Computed values

Within vdW-DF2, CaAsP [Pm] is found to have a V/N of 23.8 Å³/atom. Within HISS, an ultrathin sheet of HfTiS4 [C2/m, no. 12] (1L) is found to have an E_vac − E_VBM of 7.05 eV. Within TASK, a Cd(Ge) center in chalcopyrite magnesium germanium diphosphide (1 out of 8) is found to have a calculated maximum gap around the Fermi energy of 2.176 eV and a calculated electronic gap between occupied and empty levels of 0.000 eV. In the lab, undoped MgGeP2 (sphalerite, F-43m) shows a band gap of 2.0 eV. SrCaSn [P-62m, no. 189] was studied in CAM-B3LYP, where its calculated band-gap energy equals 3.24 eV.